First-principles data

formula, symmetry, case, theory, remark, result
orthorhombic MoIrCoNi, Pmmm, "+4.5% shear, axes [100] and [001]", r²SCAN+rVV10, -, DOS near EF (about ±0.2 eV) 1.005 states/eV per atom; average Fermi velocity 2.606 10⁵ m/s
tetragonal AgGaSeTe, P4mm, -, optB88-vdW, doubtful, DOS near EF (about ±0.2 eV) 0.546 states/eV per atom
tetragonal Au2Cu2InSn, I4mm, "+1.12% shear, axes [110] and [001]", GGA-PBE, -, DOS near EF (about ±0.2 eV) 0.312 states/eV per atom; strain-induced change in total energy 0.255 meV/atom; shear stress 0.365 GPa
hcp Cu, -, (10-10) in-plane biaxial strain of +0.75%, LDA (VWN), -, DOS near EF (about ±0.2 eV) 0.326 states/eV per atom; average Fermi velocity 9.681 10⁵ m/s
hexagonal AgAl, P63/mmc, -, WC, -, DOS near EF (about ±0.2 eV) 0.309 states/eV per atom; average Fermi velocity 8.929 10⁵ m/s
NbCrN2, Pmm2, -1.2% uniaxial strain along [001], GGA-PBE, -, DOS near EF (about ±0.2 eV) 0.467 states/eV per atom; average Fermi velocity 2.680 10⁵ m/s; strain-induced change in total energy 2.339 meV/atom; uniaxial tensile stress (negative in compression) -6.797 GPa
orthorhombic ZrVW, Imma, (001) in-plane biaxial strain of -1%, GGA-PBEsol, -, DOS near EF (about ±0.2 eV) 1.089 states/eV per atom; strain-induced change in total energy 2.368 meV/atom; ⟨σ∥⟩ (tension positive) -2.274 GPa
zinc-blende InBi, -, (110) in-plane biaxial strain of +1%, GGA-PBE, doubtful, DOS near EF (about ±0.2 eV) 0.084 states/eV per atom
tetragonal V2O5, I4/mmm, lattice fixed to that of Ta2O5, revPBE, -, DOS near EF (about ±0.2 eV) 0.355 states/eV per atom; largest single-site spin moment (m_max) 0.286 Bohr magnetons
tetragonal CrTiN2, P4/mmm, -, PW91, -, DOS near EF (about ±0.2 eV) 0.338 states/eV per atom; average Fermi velocity 5.415 10⁵ m/s; spin polarization around the Fermi energy -13.68 %; largest single-site spin moment (m_max) 2.220 Bohr magnetons
Nb2Se2STe, -, sheet, GGA-PBE, -, DOS near EF (about ±0.2 eV) 0.853 states/eV per atom
cubic YPb3, Pm-3m, -, GGA-PBEsol, doubtful, DOS near EF (about ±0.2 eV) 0.532 states/eV per atom; average Fermi velocity 6.126 10⁵ m/s
Mo2TaN3, P-3m1, at 1.5 GPa, WC, -, DOS near EF (about ±0.2 eV) 0.516 states/eV per atom
NbAl2, I4/mmm, -, GGA-PBE, -, DOS near EF (about ±0.2 eV) 0.767 states/eV per atom; average Fermi velocity 4.189 10⁵ m/s
orthorhombic TiRu3Al6, Amm2, at p = 5 GPa, r²SCAN, -, DOS near EF (about ±0.2 eV) 0.334 states/eV per atom
tetragonal SrAg2Si2, I4/mmm, at p = 3 GPa, DFT-LDA, -, DOS near EF (about ±0.2 eV) 0.274 states/eV per atom
orthorhombic VWN2, Amm2, "ε_[001] = +3%, uniaxial", GGA-PBEsol, -, DOS near EF (about ±0.2 eV) 0.506 states/eV per atom; strain-induced change in total energy 15.29 meV/atom; uniaxial tensile stress (negative in compression) 17.43 GPa
hexagonal NbP, P-6m2, lattice fixed to that of MoP, r²SCAN, -, DOS near EF (about ±0.2 eV) 0.258 states/eV per atom; average Fermi velocity 3.760 10⁵ m/s
NbMoSe2Te2, -, ultrathin sheet, GGA-PBEsol, -, DOS near EF (about ±0.2 eV) 0.455 states/eV per atom
tetragonal Cd2CrO4, I4/mmm, -, GGA-PBE, -, DOS near EF (about ±0.2 eV) 0.326 states/eV per atom; spin polarization around the Fermi energy 88.14 %; largest single-site spin moment (m_max) 1.813 Bohr magnetons
hexagonal ordered W0.5Mo0.5Ru3, P-6m2, "ε_[1-100] = -2.25%, uniaxial", r²SCAN, -, DOS near EF (about ±0.2 eV) 0.983 states/eV per atom
Ag3Sb, Pmm2, +2% biaxial strain in the (100) plane, PW91, -, DOS near EF (about ±0.2 eV) 0.320 states/eV per atom
rhombohedral Li2PtOsO6, R-3, "(0001) in-plane biaxial strain of -3%, no out-of-plane cell relaxation", revTPSS, -, DOS near EF (about ±0.2 eV) 0.403 states/eV per atom
Sb2S, P4/nmm, on the lattice of Sb2Se, PBE+D3, -, DOS near EF (about ±0.2 eV) 0.610 states/eV per atom